Calculated properties

| crystal | space group | system | theory | remark | result | experimental value |
|---|---|---|---|---|---|---|
| bixbyite yttrium(III) oxide | - | Cu substitutional on Y, Y site surrounded by 6 O atoms averaging 2.28 Å away, m_tot(q = 0) = 2 μB, m_tot(q = -1) = 1 μB, q = 0 not in its ground-state configuration | DD-r²SCAN | - | charge-state transition level (0/-) referenced to the VBM 1.95 eV; charge-state transition level (0/-) under the CBM 4.87 eV | - |
| cubic ordered Ga₀.₂₅Al₀.₇₅P | No. 215 | Ce substitutional on Al, alloy with ordered site occupancies | HSE06 | less sure for a partly filled d or f shell; a charge may not be stable; not checked against measurements | charge-state transition level (+/0) referenced to the VBM 0.06 eV; charge-state transition level (+/0) under the CBM 2.25 eV | - |
| zinc blende ZnS | No. 216 | Cr substitutional on Zn, total magnetic moment 4 μB for q = 0 and 5 μB for q = -1 | HSE06 | - | charge-state transition level (0/-) referenced to the VBM 2.69 eV; charge-state transition level (0/-) under the CBM 0.69 eV | ZnS (phase not stated): defect level above the valence band = 2.78 eV (for Cr, single acceptor (0/-), optical value), defect level above the valence band = 2.48 eV (for Cr, acceptor (-/0), substitutional on cation site) |
| cubic ordered Ga₀.₈₇₅Al₀.₁₂₅As | No. 216 | Zr substitutional on Al, alloy with ordered site occupancies | HSE06 | spin-orbit coupling matters here, and is left out; less sure for a partly filled d or f shell; this method missed its lab check | charge-state transition level (+/0) referenced to the VBM 1.10 eV; charge-state transition level (+/0) under the CBM 0.38 eV | - |
| beta-silicon nitride | No. 176 | B substitutional on Si adjacent to a C substitutional on Si, total spin moment of 2 μB in the +1 charge state and 1 μB in the 0 charge state, with a metastable structure in the +1 charge state | r2SCAN | one charge would lose its carrier to a band; this method missed its lab check | charge-state transition level (+/0) referenced to the VBM -0.12 eV; charge-state transition level (+/0) under the CBM 5.11 eV | - |
| alpha-quartz germanium oxide | No. 152 | Nb substitutional on Ge | DD-RSH-CAM | less sure for a partly filled d or f shell; the host's gap may be too wide; this method missed its lab check | charge-state transition level (+/0) referenced to the VBM 6.55 eV; charge-state transition level (+/0) under the CBM 1.83 eV; charge-state transition level (0/-) referenced to the VBM 7.40 eV; charge-state transition level (0/-) under the CBM 0.98 eV | - |
| α-Al2O3 | R-3c | Ga on Al's site next to interstitial O, in its lowest form at each charge | r2SCAN | not checked against measurements | charge-state transition level (+/0) referenced to the VBM 0.65 eV; shift per unit pressure of the (+1/0) defect level measured from the valence band edge, ET − EV -12 meV/GPa; pressure dependence of the (+1/0) level depth below EC, d(EC − ET)/dP 62 meV/GPa | - |
| orthorhombic perovskite lead zirconium oxide | No. 55 | S substitutional on O, 4f site with 2 Zr neighbours at a mean 2.05 Å | HSE06 | an unsure finite-size correction; a lower state may be missing; the host's gap is unsure | charge-state transition level (6+/0) referenced to the VBM 1.11 eV; charge-state transition level (6+/0) under the CBM 2.81 eV | - |
| zinc blende ZnTe | - | B substitutional on Te | DD-RSH-CAM | spin-orbit coupling matters here, and is left out | charge-state transition level (+/0) referenced to the VBM 0.27 eV; charge-state transition level (+/0) under the CBM 2.54 eV; charge-state transition level (0/-) referenced to the VBM 0.77 eV; charge-state transition level (0/-) under the CBM 2.04 eV | - |
| cubic boron arsenide | No. 216 | Ge substitutional on B, ground-state configuration in each charge state | r2SCAN | one charge would lose its carrier to a band; not checked against measurements | charge-state transition level (+/0) referenced to the VBM 1.43 eV; shift per unit pressure of the (+1/0) defect level measured from the valence band edge, ET − EV -4 meV/GPa; pressure dependence of the (+1/0) level depth below EC, d(EC − ET)/dP -3 meV/GPa | - |
| tetragonal ordered AlSb₀.₅As₀.₅ | No. 115 | Ge substitutional on Al, alloy with ordered site occupancies | HSE06 | spin-orbit coupling matters here, and is left out; this method missed its lab check | charge-state transition level (+/0) referenced to the VBM 1.30 eV; charge-state transition level (+/0) under the CBM 0.05 eV | - |
| yttrium aluminum garnet (Y₃Al₅O₁₂) | - | Ca substitutional on Al, at the 16a Wyckoff position with 6 O nearest neighbours, average distance 1.92 Å | DD-RSH-CAM | the host's gap may be too wide; this method missed its lab check | charge-state transition level (+/-) referenced to the VBM 2.08 eV; charge-state transition level (+/-) under the CBM 6.00 eV | - |
| tetragonal zirconium oxide | No. 137 | Li substitutional on Zr | r²SCAN with HSE06 band edges | the host's gap may be too narrow; the carriers probably lie mostly on the host's atoms | charge-state transition level (3+/2+) referenced to the VBM 0.88 eV; charge-state transition level (3+/2+) under the CBM 4.83 eV; charge-state transition level (0/-) referenced to the VBM 1.46 eV; charge-state transition level (0/-) under the CBM 4.24 eV | - |
| sinoite (disilicon dinitride oxide) | - | missing O atom adjacent to a missing Si atom, ground-state configuration in each charge state | r2SCAN | the spin is unsure; not checked against measurements | charge-state transition level (0/-) referenced to the VBM 1.72 eV; shift per unit pressure of the (0/-1) defect level measured from the valence band edge, ET − EV 26 meV/GPa; pressure dependence of the (0/-1) level depth below EC, d(EC − ET)/dP 40 meV/GPa | - |
| cubic boron nitride | - | Cr substitutional on B, total magnetic moment 2 μB for q = +1 and 3 μB for q = 0 | DD-r²SCAN | - | charge-state transition level (+/0) referenced to the VBM 3.07 eV; charge-state transition level (+/0) under the CBM 3.61 eV | - |
| cubic ordered In₀.₂₅Al₀.₇₅As | No. 215 | Be substitutional on Al, alloy with ordered site occupancies | DD-RSH-CAM + a hydrogenic model with r²SCAN's band mass | this method missed its lab check | charge-state transition level (0/-) referenced to the VBM 0.09 eV; charge-state transition level (0/-) under the CBM 2.17 eV | - |
| ferroelectric LN | - | Pd substitutional on Nb | r²SCAN with HSE06 band edges | less sure for a partly filled d or f shell; a charge may not be stable; the host's gap is unsure | charge-state transition level (2+/+) referenced to the VBM 1.23 eV; charge-state transition level (2+/+) under the CBM 3.80 eV; charge-state transition level (-/2-) referenced to the VBM 3.16 eV; charge-state transition level (-/2-) under the CBM 1.87 eV; charge-state transition level (2-/3-) referenced to the VBM 3.30 eV; charge-state transition level (2-/3-) under the CBM 1.73 eV | - |
| Ti on S's site in free-standing monolayer 1T-HfS2 | - | - | r²SCAN+rVV10 | such values missed their lab check | charge-state transition level (2+/+) referenced to the VBM 0.70 eV; charge-state transition level (2+/+) under the CBM 0.92 eV; defect level ε(+2/+1) with respect to the vacuum level -6.00 eV | - |
| hafnon (hafnium orthosilicate) | - | Pb substitutional on Si | HSE06 | spin-orbit coupling matters here, and is left out; a charge may not be stable; the carriers may be the host's own; the host's gap may be too narrow | charge-state transition level (4+/3+) referenced to the VBM 0.26 eV; charge-state transition level (4+/3+) under the CBM 6.99 eV | - |
| GaAl7N8 | Cm | Nb on Al's site, an ordered alloy, on the 4b site with 4 N neighbours at a mean 1.89 Å | r²SCAN with HSE06 band edges | less sure for a partly filled d or f shell; a charge may not be stable; the host's gap may be too narrow | charge-state transition level (0/-) referenced to the VBM 5.18 eV; charge-state transition level (0/-) under the CBM 0.04 eV | - |
| wurtzite gallium(III) nitride | - | Mn substitutional on Ga adjacent to a S substitutional on N, total magnetic moment 3 μB for q = +2 and 4 μB for q = +1 | DD-r²SCAN | the pair isn't bound at some charges | charge-state transition level (2+/+) referenced to the VBM 0.47 eV; charge-state transition level (2+/+) under the CBM 3.22 eV | - |
| rutile (titania) | - | Tc substitutional on Ti, total magnetic moment 1 μB for q = +2 and 2 μB for q = +1 | DD-r²SCAN | depends on the cell's size | charge-state transition level (2+/+) referenced to the VBM 1.38 eV; charge-state transition level (2+/+) under the CBM 2.09 eV | - |
| zinc blende indium(III) phosphide | - | Si substitutional on In adjacent to a H interstitial, ground-state configuration in each charge state | r2SCAN | the pair may not be bound | charge-state transition level (2+/0) referenced to the VBM 0.49 eV; shift per unit pressure of the (+2/0) defect level measured from the valence band edge, ET − EV -43 meV/GPa; pressure dependence of the (+2/0) level depth below EC, d(EC − ET)/dP 128 meV/GPa | - |
| α-quartz silicon dioxide | No. 154 | N substitutional on O adjacent to a Sn substitutional on Si, ground-state configuration in each charge state | DD-r²SCAN | its two charges lie on unlike sites or axes; not checked against measurements | charge-state transition level (0/-) referenced to the VBM 5.53 eV; shift per unit pressure of the (0/-1) defect level measured from the valence band edge, ET − EV 14 meV/GPa; pressure dependence of the (0/-1) level depth below EC, d(EC − ET)/dP 115 meV/GPa | - |